We ran HISS on a defect pair of Al incorporated on the Hf sublattice and a H interstitial defect in monoclinic hafnium oxide (μ_tot(q = -1) = 1 μB, μ_tot(q = -2) = 0 μB, q = -2 in a metastable atomic configuration) (remark: one charge is never the lowest (negative U); a lower electronic state was found; depends on the cell's size; such values missed their lab check) and found that its relaxation energy (charge -1, from the geometry of charge -2) is 0.95 eV, its Huang Rhys factor (charge -1, from the geometry of charge -2) is 28, its effective phonon energy (charge -1, along the -1/-2 configuration coordinate) is 27 meV, its relaxation energy (charge -2, from the geometry of charge -1) is 0.68 eV, its Huang Rhys factor (charge -2, from the geometry of charge -1) is 18 and its effective phonon energy (charge -2, along the -1/-2 configuration coordinate) is 27 meV.